clean RuAl(110) surface, surface Al atom (bonded to 6 Ru and 3 Al, and to Co of the adsorbate; level with the adsorbate-free surface's top heavy atom; one of 2 alike) beside intact adsorbed CoCp2, coverage 1.00 per nm² | PBEsol ΔSCF on r2SCAN+rVV10 geometries (remark: its lab check passed, but had no case like this; partly dissociated, with a bond stretched by over 18%; its calibration, in a metal, may not carry over; at best metastable, as a reacted form is lower) | Fermi-referenced Al 2p3/2 XPS binding energy calibrated to a single measured peak: 72.13 eV
bare Al(111), surface Al atom (bonded to 9 Al, and to Si of the adsorbate; 0.2 Å above the adsorbate-free surface's top heavy atom) beside reacted SiH2Cl2 (split into ClH2Si (on Al) and Cl (on Al)), coverage 0.91 per nm² | PBEsol ΔSCF on r2SCAN+rVV10 geometries (remark: its lab check passed, but had no case like this; other products may be lower) | Fermi-referenced Al 2p3/2 XPS binding energy calibrated to a single measured peak: 72.55 eV | Al 2p3/2 relative binding energy (substrate line set to zero): -0.09 eV